Simulation summary

crystal; space group; system; method; remark; result; experimental value
Cu6CdCl8; Fm-3m; -; PBE; -; "density 4.647 g/cm³; mean distance to the nearest neighbour 2.591 Å; lattice constant a 10.36 Å; mean distance from the Cu site to its 6 nearest neighbours 2.589 Å"; -
marcasite FeS2; Pnnm; +0.8% uniaxial strain along [001]; PBE; -; lowest optical phonon at the zone centre (negative if imaginary) 215.8 cm⁻¹; -
Sr2ZrHfO6; Amm2; started as Cm; PBEsol; -; formation energy -3.40 eV/atom; -
MnCdZn2O4; P3m1; -; PET-OMat-S (machine-learned potential); -; "elastic constant C44 27.81 GPa; Poisson's ratio (Hill average) 0.366; longitudinal speed of sound in a polycrystal 5.297 km/s; transverse speed of sound in a polycrystal 2.436 km/s; elastic Debye temperature 339.3 K"; -
Al8C4S3O; R3m; +0.5% biaxial strain in the (0001) plane; PET-OMat-S (machine-learned potential); -; volume 15.2 Å³/atom; -
La2PtO4; I4/mmm; -; MACE-MPA-0 (machine-learned potential); -; volume 15.5 Å³/atom; -
Ta2HfN3; P-6m2; -; PET-OMat-S (machine-learned potential); -; formation energy -1.08 eV/atom; -
LiCdSn; P63/mmc; -; PBEsol; -; formation energy -0.19 eV/atom; -
WReS2Se2; P-6m2; -; r2SCAN; -; density of states within about 0.2 eV of the Fermi level 0.431 states/eV per atom; -
rutile ZnF2; -; -; PBE; without LO-TO splitting; highest zone-center phonon 483 cm-1; highest zone-centre phonon = 522 cm⁻¹ (rutile, B2g Raman)
W3Ag; P2/m; -; PBE; -; bulk modulus 236 GPa; -
BaSnHf2O6; Pmm2; -0.8% biaxial strain in the (001) plane; MACE-MPA-0 (machine-learned potential); -; volume 14.7 Å³/atom; -